First-principles data

At the r²SCAN level, a Zn atom (bonded to 4 O; 3.38 Å from the defect) at an O vacancy holding two H (charge 0; as two H on metals; the missing O was bonded to 3 In and 1 Zn; nearest metals In at 2.1 Å, In at 2.3 Å, Zn at 2.3 Å, In at 2.4 Å and Zn at 2.9 Å) in amorphous InGaZnO4 (remark: such values missed their lab check; a learned potential made the glass; includes a lasting rearrangement of the glass) shows a ⁶⁷Zn quadrupole coupling C_Q (eQV_zz/h) of 21.6 MHz and an asymmetry ηQ of the quadrupole coupling tensor of 0.20.